First-principles data

Compound	Case	Theory	Remark	Shortest C-H bond distance [angstrom]	d$_{max}$(C–H) [angstrom]	Vertical position with respect to the top non-H surface atom prior to adsorption [angstrom]
clean m-ZrO$_2$(-111)	C atom (in C2H5; bonded to 2 H and C, and to Zr of the surface; C-C 1.52 Å, C-surface Zr 2.27 Å) of the adsorbed product of the step ZnEt* → Zn* + Et* (earlier: ZnEt2 dissociates at its bond to Et), areal coverage of 0.75 per square nanometer	r2SCAN+rVV10	the product may have lower forms	1.09	1.10	1.4